First-principles data

Formula & Space group & System & Theory & Remark & Result \\
\hline
Pd$_3$Se$_4$ & Fd$\bar{3}$m & - & PET-OMat-S (machine-learned potential) & - & G$_{Hill}$ 18.94 GPa; Young's modulus (Voigt–Reuss–Hill average) 52.85 GPa; C$_{11}$ 104.5 GPa; C$_{12}$ 73.81 GPa; C$_{44}$ 21.81 GPa; ν$_{VRH}$ 0.395 \\
BiBaO$_3$ & P$\bar{1}$ & - & HSE06 & doubtful & theoretical minimum direct energy gap 1.565 eV \\
ZrSiSe$_4$ & I4$_1$/a & - & HSE06 & - & heat of formation -0.79 eV per atom \\
Ni$_{16}$RuCo & C2/m & on the lattice of CoRuCu16 & HSE06 & - & theoretical bandgap energy 0.00 eV \\